{"formula": "Ga(CH3)3/In0.5Ga0.5As(110) (clean surface)", "case": "undissociated, 0.69 molecules/nm²", "xc": "r2SCAN+rVV10", "remark": "the alloy is an ordered stand-in; at best metastable, as a reacted form is lower in r2SCAN+rVV10", "minimum Ga-As distance between adsorbate Ga and surface As [Å]": 2.63, "largest Ga-C bond length change upon adsorption [Å]": 0.096}